Calculated properties

HSE06//r2SCAN+rVV10 predicts that initially bare β-Si3N4(10-10), after replacing 4.5 N per nm² by 3 Br each (1.32 nm² cell) (remark: a rebuilt layer, which a real surface needn't reach) has a vacuum-referenced VBM of the slab's upper half of -6.98 eV and a lowest empty level of the top half of the slab, measured from vacuum of -2.31 eV.
BEEF-vdW on rev-vdW-DF2 geometries gives an ordered monolayer of the carboxylic acid C12H24O2 (R-COOH → RCOO* + ½ H2, R = undecyl) on Au(111) (clean surface) (4.58 molecules per nm², 1 per cell) (remark: not checked against measurements; without the herringbone reconstruction) a SAM formation energy per molecule vs the unfunctionalized surface and gas-phase precursor (negative if exothermic) of -0.19 eV and a bare-surface work function Φ0 of 5.34 eV.
optB88-vdW//rev-vdW-DF2 gives the reaction Ru(tmm)(CO)3(g) + 13/3 O2(g) → Ru(s) + 4 CO2(g) + 3 CO(g) + 7/3 H2(g) + 2/3 H2O(g) (tmm: trimethylenemethane) (remark: this method missed its lab check, putting depositions too far uphill) an electronic reaction energy ΔEr of -15.23 eV, a ΔG_rxn (200 °C, each gas at 1 bar) of -18.53 eV, a ΔG_rxn (300 °C, each gas at 1 bar) of -19.13 eV and a ΔG_rxn (400 °C, each gas at 1 bar) of -19.73 eV.
TASK on r2SCAN geometries predicts that GaP (F-43m) with C on 3.12% of the P sites (7.7×10²⁰ cm⁻³) (periodic array of neutral dopants, at the undoped r2SCAN lattice, no spin-orbit coupling) (remark: not checked against measurements) has a L-valley energy relative to the conduction band minimum in the undoped host of 0.232 eV, a change in L-valley energy upon doping, measured from the conduction band edge of -0.051 eV, an Ec(Γ) − E_CBM in the undoped host of 0.797 eV and a doping shift ΔEΓ − ΔEc of the CB valley at Γ relative to the band edge of -0.090 eV.
r2SCAN+rVV10 gives the band of the C-C stretch of CH3 bonded to C (mixed with the bend of OH bonded to two Al; twist of CH2 bonded to C and Ru; the higher in wavenumber of 2 such; one mode per cell) at the reacting site after the step Ru(dmbd)(CO)3 → Ru(dmbd)(CO)2* + CO (dmbd = 2,3-dimethylbutadiene) on hydroxylated alpha-Al2O3 (0001) carrying 15.3 × 10¹⁴ bridging OH/cm² (1.4 nm² cell) (remark: not checked against measurements; the product may have lower forms) an absolute IR intensity A per cell (E-field perpendicular to the surface) of 1.8 km/mol.
DD-PBE0 on HSE06 geometries gives a pair made of the F interstitial and a Ti atom occupying a Hf lattice site in m-hafnium dioxide (charge -2, spin 1/2, about C1 symmetry, nucleus: Hf with 7 O at 2.02 to 2.27 Å, 3.34 Å from the atom with the most spin) (remark: hardly checked against measurements for such a metal; the isotropic part lacks core polarization) a Hf-177 isotropic HFCC of 4.24 MHz and a ¹⁷⁷Hf anisotropic hyperfine parameter b (A∥ = a + 2b) of -0.15 MHz.
RPBE gives a Cr monomer at a close-packed step on Ir(100) an energy at the lower step edge relative to the terrace of -0.335 eV.
ωB97M-V//ωB97X-D3(BJ) gives the gas-phase protolysis W(NH2)Cl4 + NH3 → W(NH2)2Cl3 + HCl (remark: this method missed its lab check on transition metals' reaction enthalpies; strong spin-orbit coupling is left out) a ΔrH(298 K) of 9.4 kJ/mol, a reaction free energy ΔG at 100 °C and 1 bar of 12.8 kJ/mol, a reaction free energy ΔG at 200 °C and 1 bar of 13.3 kJ/mol, a reaction free energy ΔG at 300 °C and 1 bar of 13.5 kJ/mol and a reaction free energy ΔG at 400 °C and 1 bar of 13.6 kJ/mol.
rev-vdW-DF2 gives the elementary step SiH2Cl2* → SiH2Cl* + Cl* on the Si-terminated (10-12) surface of TaSi2 at a preadsorbed Si coverage of 11.8 nm⁻² (1.53 nm² cell) (remark: this method missed its lab check on clean surfaces' barriers) a forward barrier Ea,fwd, referenced to the adsorbed reactant of 0.61 eV, a reverse Ea relative to isolated adsorbed products of 1.64 eV and an Ea,app (from the gas-phase reactant) of 0.13 eV.
rev-vdW-DF2 gives H2 on the Al/Rh-terminated (110) surface of RhAl at an initial N(CH3)2 coverage of 3.0 nm⁻² (1.01 nm² cell) (remark: it may split as it lands) a shortest H–Rh bond length between adsorbate and surface of 1.70 Å and a H–H bond distance in the adsorbate of 0.94 Å.
PBEsol ΔSCF on r2SCAN+rVV10 geometries predicts that an F atom (bonded to Ti of the surface; F-surface Ti 1.77 Å) of reacted XeF2 (split into Xe (with no bond to the surface) and 2 × F (on Ti)) on bare anatase-phase TiO2 (101) substrate (coverage 0.86 per nm²) (remark: not checked against measurements; other products may be lower) has a F 1s binding energy shift relative to F bonded to Xe in gas-phase XeF2 of -2.15 eV.
RPBE predicts that a single Co adatom on θ-TaN(0001) carrying a complete NH layer on the next N sites (remark: the same calculation in r2SCAN+rVV10 missed its lab check on barriers; an idealized termination) has a hopping barrier along the easiest diffusion direction of 0.914 eV.
HSE06 ΔSCF on r2SCAN+rVV10 geometries gives a surface O atom (bonded to Si, and to Si of the adsorbate; 0.5 Å below the adsorbate-free surface's top heavy atom; one of 3 alike) beside the adsorbed product of the step O-H* + (O)2Si(OEt)2* → (O)3Si(OEt)* + EtOH (earlier: Si(OEt)4 binds at O-H and loses OEt as EtOH, then the grafted group loses OEt as EtOH to another O-H) on amorphous SiO2 with a surface OH density of 4.1 nm⁻² (coverage 0.69 per nm²) (remark: its lab check passed, but had no case like this; one small patch, and a learned potential made the glass; the surface is metastable, as it has a lower form; the product may have lower forms) an O 1s binding energy (referenced to the vacuum level of the adsorbate-free surface, calibrated to one measured line) of 538.18 eV and an O 1s relative binding energy (substrate line set to zero) of 0.01 eV.
ωB97M-V//r2SCAN+rVV10 predicts that NH2 on a free-standing MoSe2 monolayer (coverage 0.66 per nm², intact) (remark: not checked against measurements) has an adsorption energy E_ads (negative = exothermic) of -0.17 eV.
rev-vdW-DF2 gives a bilayer of GaSe-type In2SSe (S-In-In-Se from the bottom) in AbbA BaaB stacking (sites lettered from the bottom, anions in capitals) (remark: not checked against measurements) a valence band edge referenced to the upper vacuum level of -5.887 eV and a conduction band minimum relative to the top vacuum level of -4.792 eV.
r2SCAN predicts that an O atom (bonded to 3 In; 2.56 Å from the defect) at interstitial H (charge -1; as H on metal; nearest metals In at 1.8 Å, In at 1.9 Å, In at 3.0 Å, In at 3.1 Å and In at 3.1 Å) in amorphous In-Ga oxide (In:Ga = 3:1) (remark: not checked against measurements; a learned potential made the glass; usually not the lowest form at this charge; without the cell's charged background, about 0.2 eV higher per unit of positive charge; with the core hole its sign may differ) has an initial-state O 1s binding energy relative to the average for oxygen in the defect-free film of -0.81 eV and an initial-state chemical shift of the O 1s XPS binding energy from the same atom's defect-free value of -0.05 eV.
r2SCAN with HSE06 band edges gives a Be atom occupying a Ga lattice site in zinc-blende gallium monophosphide (F-43m, no. 216) (in the growth that favours it most, with chemical potentials relative to the elements of -0.23 eV for Be and -0.56 eV for Ga) (remark: not checked against measurements) a defect formation energy of the -1 charge state for EF at the valence band edge of 0.95 eV and a ΔHf (EF = E_VBM + Eg/2) of -0.18 eV.
HSE06 on r2SCAN geometries gives an O atom (bonded to 1 In and 3 Ga; 3.84 Å from the defect) at an O vacancy (charge +2; the missing O was bonded to 3 Ga; nearest metals Ga at 2.1 Å, Ga at 2.5 Å, Ga at 2.8 Å, Ga at 3.1 Å and Ga at 3.2 Å) in amorphous indium gallium oxide with an atomic In:Ga ratio of 1:5 (remark: such values missed their lab check; a learned potential made the glass) a ¹⁷O quadrupole coupling constant (C_Q) of 1.68 MHz.
RPBE//rev-vdW-DF2 predicts that the reaction Cu(Cp)* + H* → Cu* + CpH* on Al/Cu-terminated θ-CuAl2(101) (remark: the saddle is only one stage's, and another may be higher; DFT didn't follow the whole path) has an activation energy Ea (reference: reactants adsorbed separately) of 0.83 eV.
r2SCAN+rVV10 predicts that an indium adatom on osmium (0001) (remark: this method missed its lab check on barriers) has a hopping barrier along the easiest diffusion direction of 0.098 eV.
r2SCAN ΔSCF gives a pair made of an Al atom occupying a Zn lattice site and an Al atom occupying a Zn lattice site in zinc-blende ZnS (charge 0, atom: S with 2 Zn at 2.32 Å and 2 Al at 2.38 to 2.39 Å, 2.4 Å from the defect) (remark: such values missed their lab check, which had only other elements) a S 2p core-level shift relative to the perfect crystal of -0.29 eV, an initial-state S 2p binding-energy shift with respect to the pristine crystal of -0.16 eV and a ΔEB(S 2p) due to final-state effects (vs. the pristine host) of -0.13 eV.
r2SCAN molecular dynamics gives the recoil ejection of Mg from the surface of MgO(100) with 2 Cl substituted for each O at 2.8 per nm², from the bare surface (kick along the outward normal to the Mg atom, which has 1 Mg-O and 3 Mg-Cl bonds to the surface and lies 0.40 Å below the highest atom, 1.41 nm² cell at 0 K, one trajectory after a recoil of 11.14 eV) a normal kinetic energy of the Mg atom at 50.97 fs of 2.38 eV, a normal kinetic energy of the Mg atom at 64.21 fs of 1.64 eV, a normal kinetic energy of the Mg atom at 77.35 fs of 1.21 eV and a normal kinetic energy of the Mg atom at 95.06 fs of 0.99 eV.
LAK on r2SCAN geometries predicts that a Zn atom (bonded to 4 O and 1 H; to 4 O without the defect; 1.75 Å from the defect) at an O vacancy with one H 4.2 Å away (charge -1; as H on metal; the missing O was bonded to 1 Ga and 3 Zn; the metals nearest to the vacant site are Zn at 1.4 Å, Zn at 1.4 Å, Zn at 1.6 Å, Zn at 3.4 Å and Zn at 3.4 Å) in amorphous In-Ga-Zn oxide (In:Ga:Zn = 1:3:6) (remark: such values missed their lab check; a learned potential made the glass; metals trap two of the electrons, and in HSE06 such forms are almost never as stable as charge +1) has a ⁶⁷Zn NQCC (C_Q) of 9.0 MHz.
r2SCAN predicts that an H atom (neighbours Zn at 1.54 Å (which has 3 O), Zn at 2.02 Å (4 O); nearest O at 2.48 and 2.58 Å) at interstitial H (charge -1; as H on metal; nearest metals Zn at 1.5 Å, Zn at 2.0 Å, Zn at 2.7 Å, Zn at 2.8 Å and Zn at 3.0 Å) in amorphous gallium zinc oxide with an atomic Ga:Zn ratio of 1:5 (remark: such values missed their lab check, which had only other elements; a learned potential made the glass; usually not the lowest form at this charge) has a quadrupolar coupling C_Q(²H) of 0.081 MHz and a quadrupolar asymmetry parameter ηQ of 0.01.
transition-state theory on r2SCAN+rVV10 predicts that the etch step (*Ge)(*GeH)2Ge• + SF4(g) → (*Ge)(*GeH)2GeF + SF3(g) (the dangling bond taking F from SF4) on H-Ge(110) surface with each top Ge atom singly terminated (1.36 nm² cell) (remark: this method missed its lab check on barriers; semilocal DFT tends to lower or remove radicals' barriers) has a log10 of the forward rate per vacant site (s⁻¹) from the gas at a reactant partial pressure of 1 Torr and 25 °C of 1.5, a log10 of the forward rate per vacant site (s⁻¹) from the gas at a reactant partial pressure of 1 Torr and 250 °C of 1.6, a log10 of the forward rate per vacant site (s⁻¹) from the gas at a reactant partial pressure of 1 Torr and 600 °C of 1.9, a log10 of the rate constant in s⁻¹ for reaction from the adsorbed state at 25 °C of 5.9, a log10 of the rate constant in s⁻¹ for reaction from the adsorbed state at 250 °C of 8.9 and a log10 of the rate constant in s⁻¹ for reaction from the adsorbed state at 600 °C of 10.5.
r2SCAN gives a pair made of a single vacancy and a vanadium substitutional in body-centered cubic elemental tantalum (in the lowest form on its migration path) (remark: a rival form or path lies close; the same calculation in PBEsol missed its lab check) a relaxation volume of -11.9 Å³.
r2SCAN gives K migration by the vacancy mechanism in TiSi (Pnma) (on Si's site, paired with a vacancy of Si, axes b < c < a) (remark: in the lowest pair an atom of Ti has filled the Si vacancy and left its own site empty) a Bader charge of K in the lowest-energy configuration of 0.51 e, a μ(K) in the lowest-energy state of 0 Bohr magnetons, a defect relaxation volume in the ground state of 9.6 Å³, a shortest K-Ti distance in the lowest-energy state of 2.65 Å and a shortest K-Si distance in the lowest-energy state of 2.97 Å.
rev-vdW-DF2 predicts that SiH4 on the Si-terminated TiSi2(111) slab (Strukturbericht C54, initial F adatom density 15.4 per nm²) (1.36 nm² cell) (remark: this method missed its lab check on clean surfaces; the surface itself rearranges; the layer rearranges into a lower form than its reference; the layer has a lower arrangement that the search missed; may include a further rebuilding of the surface) has an E_ads (negative if bound) of -0.25 eV.
r2SCAN-D4//rev-vdW-DF2 gives solid Cu4Ni2(dmae)4(acac)2(OH)2Cl4 (molecular crystal, space group P21/c, 2 formula units per primitive cell) (remark: the same calculation in rev-vdW-DF2 missed its lab check on differences between like compounds; the crystal's electronic state is unsure) an electronic sublimation energy (no vibrational corrections) of 228.6 kJ/mol, a Δ_subH at 298 K (approximated by static Δ_subE − 2RT) of 223.7 kJ/mol and a dispersion component (D4) of the static energy of sublimation of 126.9 kJ/mol.
HSE06 predicts that isolated boron adatom on an unsupported 2H-MoTe2 monolayer (remark: the same atoms are lower as another defect; not checked against measurements) has a binding energy of the free neutral atom to the sheet (positive if bound) of 2.77 eV.
LDA gives an AbC AbC-stacked parallel bilayer of PbCl2 with the CdI2 layer structure (sites lettered from the bottom, anions in capitals) (remark: not checked against measurements) a van der Waals gap (distance between facing atomic planes) of 2.559 Å, an interlayer shear mode of rigid layers of 17.4 1/cm and a rigid-layer LBM frequency of 26.7 1/cm.
r2SCAN + T-matrix gives a Ga atom occupying an In lattice site in bixbyite indium sesquioxide (Ia-3, no. 206) (S6-symmetric In site, neutral) (remark: not checked against measurements) a first (lowest) phonon-scattering resonance frequency, from phase shifts, whether sharp or broad of 3.9 THz.